r²SCAN+rVV10 run on cluster of 6 Sb atoms on a MoSe2 monolayer, most stable isomer lying flat on the surface (remark: the flat form isn't level) finished: shortest Sb-Sb distance in the cluster = 2.66 angstrom, nearest-neighbor distance to a surface Se atom = 3.34 angstrom, total Bader charge of the cluster = 0.16 e, net Hirshfeld spin moment of the cluster = 0.0 Bohr magnetons, energy to detach the cluster from the support with its shape held frozen (positive if bound) = 1.13 eV
r²SCAN+rVV10 run on 6-atom Sb cluster on the β-Si3N4(10-10) surface terminated by 4.5 NH2 and 4.5 NH per nm², most stable isomer lying flat on the surface (remark: the flat form isn't level) finished: shortest Sb-Sb distance in the cluster = 2.65 angstrom, nearest-neighbor distance to a surface H atom = 3.05 angstrom, total Bader charge of the cluster = 0.07 e, net Hirshfeld spin moment of the cluster = 0.0 Bohr magnetons, energy to detach the cluster from the support with its shape held frozen (positive if bound) = 0.84 eV